Cu [Fm-3m], C-C pair (interstitial C), 108-site supercell by r2SCAN (remark: not checked against measurements; may not be converged with the k-mesh; only an order of magnitude, with no vibrational entropy) => log10 of the equilibrium association constant K = [XY]/([X][Y]) in dilute solution at 100 °C (pair and free-solute concentrations per host atom) 2.4, log10 of the equilibrium association constant K = [XY]/([X][Y]) in dilute solution at 400 °C (pair and free-solute concentrations per host atom) 1.7
aluminum [Fm-3m], Si_Al-O_i pair, supercell, N<sub>sites</sub> = 108 by PBEsol on rescaled r2SCAN geometries (remark: not checked against measurements; takes r2SCAN's k-mesh correction, which is too large for this functional; may not be converged with the k-mesh; only an order of magnitude, with no vibrational entropy) => log10 of the equilibrium association constant K = [XY]/([X][Y]) in dilute solution at 100 °C (pair and free-solute concentrations per host atom) 1.4, log10 of the equilibrium association constant K = [XY]/([X][Y]) in dilute solution at 400 °C (pair and free-solute concentrations per host atom) 1.2
nickel monoaluminide [Pm-3m], O–O complex, with each O sitting off-centre in its own Ni vacancy,, CsCl-type structure, 108-site supercell by PBEsol on rescaled r2SCAN geometries (remark: not checked against measurements; may include binding to the vacancy beside O; the two sharing one site, which wasn't tried, may be lower; the interaction reaches far, so further shells and periodic images may matter; only an order of magnitude, with no vibrational entropy) => log10 of the equilibrium association constant K = [XY]/([X][Y]) in dilute solution at 100 °C (pair and free-solute concentrations per host atom) 15.7, log10 of the equilibrium association constant K = [XY]/([X][Y]) in dilute solution at 400 °C (pair and free-solute concentrations per host atom) 8.5
molybdenum [Im-3m], Ti_Mo-O_i pair, supercell, N<sub>sites</sub> = 108 by r2SCAN (remark: not checked against measurements; only an order of magnitude, with no vibrational entropy) => log10 of the equilibrium association constant K = [XY]/([X][Y]) in dilute solution at 100 °C (pair and free-solute concentrations per host atom) 11.8, log10 of the equilibrium association constant K = [XY]/([X][Y]) in dilute solution at 400 °C (pair and free-solute concentrations per host atom) 6.7
CuAl2 [I4/mcm], C-C pair (interstitial C), θ phase structure, 96-site supercell by PBEsol on rescaled r2SCAN geometries (remark: not checked against measurements; only an order of magnitude, with no vibrational entropy) => log10 of the equilibrium association constant K = [XY]/([X][Y]) in dilute solution at 100 °C (pair and free-solute concentrations per host atom) 7.6, log10 of the equilibrium association constant K = [XY]/([X][Y]) in dilute solution at 400 °C (pair and free-solute concentrations per host atom) 4.6
nickel monosilicide [Pnma], pair of substitutional Al on the Si site and off-centre substitutional O on the Ni site, MnP-type structure, 96-site supercell by PBEsol on rescaled r2SCAN geometries (remark: not checked against measurements; may include binding to the vacancy beside O; only an order of magnitude, with no vibrational entropy) => log10 of the equilibrium association constant K = [XY]/([X][Y]) in dilute solution at 100 °C (pair and free-solute concentrations per host atom) 8.6, log10 of the equilibrium association constant K = [XY]/([X][Y]) in dilute solution at 400 °C (pair and free-solute concentrations per host atom) 5.0
cobalt [Fm-3m], interstitial O-O pair, supercell, N<sub>sites</sub> = 108 by PBEsol on rescaled r2SCAN geometries (remark: not checked against measurements; only an order of magnitude, with no vibrational entropy) => log10 of the equilibrium association constant K = [XY]/([X][Y]) in dilute solution at 100 °C (pair and free-solute concentrations per host atom) 3.0, log10 of the equilibrium association constant K = [XY]/([X][Y]) in dilute solution at 400 °C (pair and free-solute concentrations per host atom) 2.0
iridium [Fm-3m], H_i-O_Ir defect pair (O off-center), supercell, N<sub>sites</sub> = 108 by PBEsol on rescaled r2SCAN geometries (remark: not checked against measurements; may include binding to the vacancy beside O; only an order of magnitude, with no vibrational entropy) => log10 of the equilibrium association constant K = [XY]/([X][Y]) in dilute solution at 100 °C (pair and free-solute concentrations per host atom) 12.7, log10 of the equilibrium association constant K = [XY]/([X][Y]) in dilute solution at 400 °C (pair and free-solute concentrations per host atom) 7.3
Rh [Fm-3m], O-O pair (interstitial O), 108-site supercell by PBEsol on rescaled r2SCAN geometries (remark: not checked against measurements; the interaction reaches far, so further shells and periodic images may matter; only an order of magnitude, with no vibrational entropy) => log10 of the equilibrium association constant K = [XY]/([X][Y]) in dilute solution at 100 °C (pair and free-solute concentrations per host atom) 4.0, log10 of the equilibrium association constant K = [XY]/([X][Y]) in dilute solution at 400 °C (pair and free-solute concentrations per host atom) 2.2